Calculated properties

| Compound | Symmetry | Case | Functional | Result |
|---|---|---|---|---|
| Ta₆CN₂ | #149 | - | rSCAN | density of states within about 0.4 eV of the Fermi energy 0.289 states/eV per atom |
| InPO₃ | #160 | -0.75% uniaxial strain along [11-20] | rev-vdW-DF2 | V/N 12 A^3/atom |
| ordered AlP₀.₂As₀.₆Sb₀.₂ | #8 | - | GFN1-xTB (tight binding) | isotropic shear modulus μ (Hill approximation) 27.75 GPa; Hill Young's modulus E_H 73.35 GPa; Poisson's ratio ν_H in the Hill approximation 0.322; Vickers hardness (empirical model) 4.189 GPa; speed of sound (longitudinal, polycrystalline) 5.247 km/s; polycrystalline transverse sound velocity 2.689 km/s |
| CsInOS | #25 | - | DFT (PBE) | calculated E_g 0.3 eV |